single Co adatom on the Cu_0.75Au_0.25 top layer of Cu(111) by PBEsol (remark: the same calculation in r2SCAN+rVV10 missed its lab check on metal adatoms; the added element's arrangement is assumed) => ΔE_ads from the free atom (negative = exothermic) -3.292 eV
single adsorbed Al atom on Al(111) surface-alloyed with Cu to 25% of the top layer by PBEsol (remark: the same calculation in r2SCAN+rVV10 missed its lab check on metal adatoms; the added element's arrangement is assumed) => ΔE_ads from the free atom (negative = exothermic) -3.565 eV
isolated Al adatom on Pt(100) by RPBE (remark: the same calculation in r2SCAN+rVV10 missed its lab check on metal adatoms) => ΔE_ads from the free atom (negative = exothermic) -5.477 eV
a single Bi adatom on Si(100)-(2×1), with one Cl on each dimer atom by HSE06+D3(BJ)//r²SCAN+rVV10 (remark: the same calculation in r2SCAN+rVV10 missed its lab check on metal adatoms; the adatom is metastable, as it's lower once it enters or rearranges the surface) => ΔE_ads from the free atom (negative = exothermic) -0.253 eV
isolated V adatom on Ru(0001) by r²SCAN+rVV10 (remark: this method missed its lab check on metal adatoms) => ΔE_ads from the free atom (negative = exothermic) -4.984 eV
a single Mn adatom on Mo(110) under 1.5% of biaxial tension by PBEsol (remark: the same calculation in r2SCAN+rVV10 missed its lab check on metal adatoms) => ΔE_ads from the free atom (negative = exothermic) -3.702 eV